Simulation summary

r²SCAN+SOC predicts that MnNb2O6 (C2/m) has a magnetic anisotropy constant of 0.024 MJ/m³ and a magnetic anisotropy energy of 0.017 meV per magnetic atom. r²SCAN+rVV10 gives Bi2WO10Te2 (No. 15) an electron mass (along b) of 0.83 m_e, an electron mass (at 8° from the normal to the ab plane) of 1.1 m_e and an electron mass (at 8° from a) of 4.6 m_e. r2SCAN meta-GGA predicts that Ca5SiO12As2 (No. 19) has an energy above hull of 0.0 meV/atom, a cohesive energy of 5.54 eV/atom and a density of 3.44 g/cm³. r2SCAN meta-GGA gives Ni2LaGeP (No. 107) a mean interband ε2 from 800 to 2500 nm of 22. r2SCAN meta-GGA gives PtPd3Mn2 (No. 65) an interband ε2 (3 eV) of 15 and an interband ε2 (5 eV) of 5.5. r2SCAN meta-GGA predicts that Ni4Mg3Ge4 (No. 71) has a mean Bader basin volume (Mg) of 5.8 Å³, a mean Bader basin volume (Ni) of 14.8 Å³ and a mean Bader basin volume (Ge) of 21.5 Å³. r²SCAN+rVV10 gives C21H36O8 (No. 1) an energy of formation of -0.38 eV per atom. r2SCAN meta-GGA predicts that Rh9TaSc2 (No. 123) has a quadrupole coupling size (Ta) of 105 MHz and a highest NQR line (Ta) of 22.5 MHz. r2SCAN meta-GGA predicts that WTa2 (No. 63) has a permittivity at 633 nm (ε1) of -0.87 and a permittivity at 633 nm (ε2) of 19. r2SCAN meta-GGA predicts that Na2LuWO8P (No. 73) has a hole mass (along a) of 4.6 m_e, a hole mass (along b) of 15 m_e and a hole mass (along c) of 47 m_e. r2SCAN meta-GGA gives SnNiHo (No. 189) an electrons per atom (filled shells, Sn 5p) of 3.0 and a band centre from the Fermi level (filled shells, Sn 5p) of -2.98 eV. r²SCAN+rVV10 gives C24H22FeN4O2 (No. 2) a nearest neighbours (N–H) of 1.03 Å, a nearest neighbours (H–C) of 1.08 Å, a nearest neighbours (C–O) of 1.24 Å, a nearest neighbours (N–C) of 1.34 Å, a nearest neighbours (C–C) of 1.39 Å and a nearest neighbours (Fe–C) of 2.02 Å. r²SCAN+rVV10 gives Sr8As5Cl (No. 82) an electron density of states mass of 0.34 m_e, an effective density of conduction states at 300 K of 5e+18 per cm³, a distance to the next conduction band of 0.30 eV, a hole mass of 0.84 m_e, a hole density of states mass of 1.4 m_e and an effective density of valence states at 300 K of 4e+19 per cm³. r2SCAN meta-GGA gives Zn3Au4Y2 (No. 64) a states at Fermi level with spin-orbit coupling of 0.46 per eV per atom. r2SCAN meta-GGA predicts that FePt4 (I4/m) has a mean interband ε2 from 800 to 2500 nm of 61. r2SCAN meta-GGA gives InTi3 (No. 221) a plasma frequency of 3.03 eV, a rms Fermi velocity of 3.35 ×10⁵ m/s, a resistivity times mean free path of 19.0 ×10⁻¹⁶ Ω m² and a spin polarisation of current of 22 %.